[transition-state theory on r²SCAN+rVV10] non-crystalline Si3N4 with 4.3 surface NH2 and 4.3 surface NH per square nanometer, reaction N-H* + Hf(NO3)4 → N-Hf(NO3)3* + HNO3 at a full inhibitor layer of acetylacetone (enol) (bound by Hacac + NH2* → C5H7O2* + NH3; 3.4 per nm²), lateral cell area 1.16 nm², under 10 Pa of gas (remark: not checked against measurements; from a constrained structure, not a true saddle; its edge-sharing tetrahedra may be unusually reactive; one patch of a glass that a learned potential made; the final products' energy is unknown; the slab has a lower form; with estimated vibrations): base-10 logarithm of the per-site net rate in s⁻¹ at 150 °C, assuming no competing reactions = -47.7, base-10 logarithm of the per-site net rate in s⁻¹ at 250 °C, assuming no competing reactions = -37.3, base-10 logarithm of the per-site net rate in s⁻¹ at 350 °C, assuming no competing reactions = -31.9
[transition-state theory on optB88-vdW//r²SCAN+rVV10] bare (110) face of tungsten, reaction [C4H12NSi]* + Zr(NMe2)4 → NMe2* + [C4H12NSi]Zr(NMe2)3* (Zr(NMe2)4 = tetrakis(dimethylamido)zirconium) at a full inhibitor layer of bis(dimethylamino)dimethylsilane (bound by SiMe2(NMe2)2 → SiC4H12N* + C2H6N*; 1.3 per nm²), lateral cell area 1.48 nm², under 10 Pa of gas (remark: not checked against measurements; from a constrained structure, not a true saddle; the final products' energy is unknown; with estimated vibrations): base-10 logarithm of the per-site net rate in s⁻¹ at 150 °C, assuming no competing reactions = -32.0, base-10 logarithm of the per-site net rate in s⁻¹ at 250 °C, assuming no competing reactions = -27.2, base-10 logarithm of the per-site net rate in s⁻¹ at 350 °C, assuming no competing reactions = -24.0
[transition-state theory on rev-vdW-DF2//r²SCAN+rVV10] bare (110) face of molybdenum, reaction HfCl4 → HfCl3* + Cl* at a full inhibitor layer of ethanol (bound by EtOH → C2H5O* + ½ H2; 5.9 per nm²), less one molecule per cell,, lateral cell area 1.54 nm², under 10 Pa of gas (remark: not checked against measurements; from a constrained structure, not a true saddle; its electronic state is in doubt; the inhibitors move aside, over an unknown barrier; the product can fall back, so it assumes a further step that takes 1 s; the reference layer relaxed to a lower form; the top may be a constrained point on the way into the layer; with estimated vibrations): base-10 logarithm of the per-site net rate in s⁻¹ at 150 °C, assuming no competing reactions = -8.8, base-10 logarithm of the per-site net rate in s⁻¹ at 250 °C, assuming no competing reactions = -9.7, base-10 logarithm of the per-site net rate in s⁻¹ at 350 °C, assuming no competing reactions = -10.3
[transition-state theory on rev-vdW-DF2//r²SCAN+rVV10] dimerized Ge(100)-(2×1) surface saturated with one H atom per dimer atom, reaction Ge-H* + PCl3 → Ge-Cl* + PHCl2, lateral cell area 1.28 nm², under 10 Pa of gas (remark: this method missed its lab check on sticking probabilities): base-10 logarithm of the per-site net rate in s⁻¹ at 150 °C, assuming no competing reactions = -8.4, base-10 logarithm of the per-site net rate in s⁻¹ at 250 °C, assuming no competing reactions = -6.6, base-10 logarithm of the per-site net rate in s⁻¹ at 350 °C, assuming no competing reactions = -5.4, base-10 logarithm of the per-site net rate in s⁻¹ at 450 °C, assuming no competing reactions = -4.6
[transition-state theory on optB88-vdW//r²SCAN+rVV10] bare Ru(0001), reaction [C4H11O3P]* + Ru(dmbd)(CO)3 → [C4H11O3P]Ru(dmbd)(CO)2* + CO (Ru(dmbd)(CO)3 = tricarbonyl(2,3-dimethylbutadiene)ruthenium) at a full inhibitor layer of butylphosphonic acid (bound by BuPO3H2 → PC4H10O3* + ½ H2; 5.7 per nm²), less one molecule per cell,, 1.57 nm² cell, gas at 10 Pa (remark: not checked against measurements; a higher saddle may lie on the way; a spectator ligand has slipped on or left its metal; the reference layer relaxed to a lower form; with estimated vibrations): base-10 logarithm of the per-site net rate in s⁻¹ at 150 °C, assuming no competing reactions = -29.1, base-10 logarithm of the per-site net rate in s⁻¹ at 250 °C, assuming no competing reactions = -24.1, base-10 logarithm of the per-site net rate in s⁻¹ at 350 °C, assuming no competing reactions = -20.7
[transition-state theory on optB88-vdW//r²SCAN+rVV10] bare (100) face of TiN, reaction WCl5 → WCl4* + Cl* at a full inhibitor layer of aniline (bound by aniline → C6H6N* + ½ H2; 4.5 per nm²), less one molecule per cell,, lateral cell area 1.78 nm², under 10 Pa of gas (remark: not checked against measurements; from a constrained structure, not a true saddle; the adsorbed precursor is ionized, so this holds only at about one per cell; with estimated vibrations): base-10 logarithm of the per-site net rate in s⁻¹ at 250 °C, assuming no competing reactions = 4.1, base-10 logarithm of the per-site net rate in s⁻¹ at 400 °C, assuming no competing reactions = 4.0, base-10 logarithm of the per-site net rate in s⁻¹ at 550 °C, assuming no competing reactions = 4.0
[transition-state theory on optB88-vdW//r²SCAN+rVV10] a-Al2O3 with a surface OH coverage of 7.2 per nm², reaction C2F3O2* + H2 → CF3COOH + H* at a full inhibitor layer of CF3COOH (bound by CF3COOH + OH* → C2O2F3* + H2O; 3.6 per nm²), lateral cell area 1.11 nm², under 10 Pa of gas (remark: r2SCAN+rVV10 missed its lab check on layers' densities and losses; one patch of a glass that a learned potential made; the loss may only thin the layer; the slab has a lower form): base-10 logarithm of the per-site net rate in s⁻¹ at 150 °C, assuming no competing reactions = -20.1, base-10 logarithm of the per-site net rate in s⁻¹ at 250 °C, assuming no competing reactions = -15.7, base-10 logarithm of the per-site net rate in s⁻¹ at 350 °C, assuming no competing reactions = -12.7, base-10 logarithm of the per-site net rate in s⁻¹ at 450 °C, assuming no competing reactions = -10.6
[transition-state theory on optB88-vdW//r²SCAN+rVV10] amorphous WO3 with 4.1 OH/nm² (model of the native oxide on W), reaction [C2H3O2]* + MoO2Cl2 → Cl* + [C2H3O2]MoO2Cl at a full inhibitor layer of acetic acid (bound by AcOH + OH* → C2H3O2* + H2O; 3.4 per nm²), lateral cell area 1.46 nm², under 10 Pa of gas (remark: not checked against measurements; one patch of a glass that a learned potential made; with estimated vibrations): base-10 logarithm of the per-site net rate in s⁻¹ at 250 °C, assuming no competing reactions = -12.7, base-10 logarithm of the per-site net rate in s⁻¹ at 400 °C, assuming no competing reactions = -10.1, base-10 logarithm of the per-site net rate in s⁻¹ at 550 °C, assuming no competing reactions = -8.3
[transition-state theory on optB88-vdW//r²SCAN+rVV10] a-SiO2 with a surface OH coverage of 4.1 per nm², reaction O-H* + Ru(chd)(CO)3 → O-Ru(CO)3(chd·H)* (Ru(chd)(CO)3 = tricarbonyl(1,3-cyclohexadiene)ruthenium) at a full inhibitor layer of acetic acid (bound by AcOH + OH* → C2H3O2* + H2O; 3.4 per nm²), lateral cell area 1.45 nm², under 10 Pa of gas (remark: not checked against measurements; one patch of a glass that a learned potential made; the product can fall back, so it assumes a further step that takes 1 s; the slab has a lower form; with estimated vibrations): base-10 logarithm of the per-site net rate in s⁻¹ at 150 °C, assuming no competing reactions = -28.5, base-10 logarithm of the per-site net rate in s⁻¹ at 250 °C, assuming no competing reactions = -26.0, base-10 logarithm of the per-site net rate in s⁻¹ at 350 °C, assuming no competing reactions = -24.3
[transition-state theory on optB88-vdW//r²SCAN+rVV10] amorphous TiO2 with 4.1 OH per nm², reaction O-[C4H12NSi]* + MoCl5 → O-MoCl4* + [C4H12NSi]Cl* at a full inhibitor layer of bis(dimethylamino)dimethylsilane (bound by SiMe2(NMe2)2 + H* → SiC4H12N* + C2H7N; 2.0 per nm²), less one molecule per cell,, 1.46 nm² cell, gas at 10 Pa (remark: not checked against measurements; an unconfirmed saddle; one patch of a glass that a learned potential made; the product can fall back, so it assumes a further step that takes 1 s; with estimated vibrations): base-10 logarithm of the per-site net rate in s⁻¹ at 250 °C, assuming no competing reactions = -6.8, base-10 logarithm of the per-site net rate in s⁻¹ at 400 °C, assuming no competing reactions = -7.4, base-10 logarithm of the per-site net rate in s⁻¹ at 550 °C, assuming no competing reactions = -8.6
[transition-state theory on rev-vdW-DF2//r²SCAN+rVV10] a-HfO2 with a surface OH coverage of 6.7 per nm², reaction MoO2Cl2 → MoO2Cl* + Cl* at a full inhibitor layer of acetylacetone (enol) (bound by Hacac + OH* → C5H7O2* + H2O; 3.3 per nm²), lateral cell area 1.19 nm², under 10 Pa of gas (remark: not checked against measurements; a surface atom is drawn up, over an unknown barrier; from a constrained structure, not a true saddle; one patch of a glass that a learned potential made; the product can fall back, so it assumes a further step that takes 1 s; the top may be a constrained point on the way into the layer; with estimated vibrations): base-10 logarithm of the per-site net rate in s⁻¹ at 250 °C, assuming no competing reactions = -13.2, base-10 logarithm of the per-site net rate in s⁻¹ at 400 °C, assuming no competing reactions = -13.3, base-10 logarithm of the per-site net rate in s⁻¹ at 550 °C, assuming no competing reactions = -13.4
[transition-state theory on optB88-vdW//r²SCAN+rVV10] bare Cu(111), reaction AlMe3 → AlMe2* + Me* (AlMe3 = trimethylaluminium) at a full inhibitor layer of acetic acid (bound by AcOH → C2H3O2* + ½ H2; 6.7 per nm²), less one molecule per cell,, 1.48 nm² cell, gas at 10 Pa (remark: not checked against measurements; from a constrained structure, not a true saddle; the inhibitors move aside, over an unknown barrier; the true top may be higher; with estimated vibrations): base-10 logarithm of the per-site net rate in s⁻¹ at 150 °C, assuming no competing reactions = 1.6, base-10 logarithm of the per-site net rate in s⁻¹ at 250 °C, assuming no competing reactions = 1.3, base-10 logarithm of the per-site net rate in s⁻¹ at 350 °C, assuming no competing reactions = 1.1
[transition-state theory on rev-vdW-DF2//r²SCAN+rVV10] Cu2O(100) with 5.6 bridging OH per nm² (a model of copper's native oxide), reaction HfCl4 → HfCl3* + Cl* (with one of the surface's OH pulled off it and onto the Hf), 1.43 nm² cell, gas at 10 Pa (remark: this method missed its lab check on sticking probabilities; a lower path may exist; the product can fall back, so it assumes a further step that takes 1 s): base-10 logarithm of the per-site net rate in s⁻¹ at 150 °C, assuming no competing reactions = 3.6, base-10 logarithm of the per-site net rate in s⁻¹ at 250 °C, assuming no competing reactions = 2.0, base-10 logarithm of the per-site net rate in s⁻¹ at 350 °C, assuming no competing reactions = -0.2, base-10 logarithm of the per-site net rate in s⁻¹ at 450 °C, assuming no competing reactions = -1.9
[transition-state theory on r²SCAN+rVV10] Si(100)-(2×1):NH2,H (one pair per dimer, NH2 confined to one side of the dimer row), reaction BuSH → SBu* + H* (by S-H scission, opening one of the surface's Si-Si bonds; BuSH = butanethiol), lateral cell area 1.18 nm², under 10 Pa of gas (remark: this method missed its lab check on sticking probabilities; with estimated vibrations): base-10 logarithm of the per-site net rate in s⁻¹ at 150 °C, assuming no competing reactions = -16.2, base-10 logarithm of the per-site net rate in s⁻¹ at 250 °C, assuming no competing reactions = -13.5, base-10 logarithm of the per-site net rate in s⁻¹ at 350 °C, assuming no competing reactions = -11.7, base-10 logarithm of the per-site net rate in s⁻¹ at 450 °C, assuming no competing reactions = -10.5
[transition-state theory on HSE06-D3(BJ)//r²SCAN+rVV10] a-InGaZnO4 with a surface OH coverage of 6.9 per nm², reaction O-[C3H9Si]* + Hf(NMe2)4 → O-Hf(NMe2)3* + [C3H9Si]NMe2 (Hf(NMe2)4 = tetrakis(dimethylamido)hafnium) at a full inhibitor layer of (dimethylamino)trimethylsilane (bound by SiMe3(NMe2) + H* → SiC3H9* + C2H7N; 3.4 per nm²), less one molecule per cell,, lateral cell area 1.16 nm², under 10 Pa of gas (remark: not checked against measurements; one patch of a glass that a learned potential made; the slab has a lower form; with estimated vibrations): base-10 logarithm of the per-site net rate in s⁻¹ at 150 °C, assuming no competing reactions = -30.4, base-10 logarithm of the per-site net rate in s⁻¹ at 250 °C, assuming no competing reactions = -25.8, base-10 logarithm of the per-site net rate in s⁻¹ at 350 °C, assuming no competing reactions = -22.7
[transition-state theory on ωB97M-V//r²SCAN+rVV10] amorphous Ta2O5 with 4.7 OH per nm², reaction O-H* + Mo(cht)(CO)3 → O-Mo(CO)3(cht·H)* (Mo(cht)(CO)3 = tricarbonyl(cycloheptatriene)molybdenum), 1.27 nm² cell, gas at 10 Pa (remark: r2SCAN+rVV10 missed its lab check on sticking probabilities; one patch of a glass that a learned potential made; the product can fall back, so it assumes a further step that takes 1 s; the saddle may be that of another motion; the slab has a lower form; with estimated vibrations): base-10 logarithm of the per-site net rate in s⁻¹ at 150 °C, assuming no competing reactions = -6.5, base-10 logarithm of the per-site net rate in s⁻¹ at 250 °C, assuming no competing reactions = -6.2, base-10 logarithm of the per-site net rate in s⁻¹ at 350 °C, assuming no competing reactions = -7.7, base-10 logarithm of the per-site net rate in s⁻¹ at 450 °C, assuming no competing reactions = -8.7
[transition-state theory on r²SCAN+rVV10] bare Pt(111), reaction MoF6 → MoF5* + F*, 1.07 nm² cell, gas at 10 Pa (remark: this method missed its lab check on sticking probabilities; a higher saddle may lie on the way; a structure isn't fully relaxed; its electronic state is in doubt; the product can fall back, so it assumes a further step that takes 1 s): base-10 logarithm of the per-site net rate in s⁻¹ at 150 °C, assuming no competing reactions = -12.7, base-10 logarithm of the per-site net rate in s⁻¹ at 250 °C, assuming no competing reactions = -12.4, base-10 logarithm of the per-site net rate in s⁻¹ at 350 °C, assuming no competing reactions = -12.1, base-10 logarithm of the per-site net rate in s⁻¹ at 450 °C, assuming no competing reactions = -11.9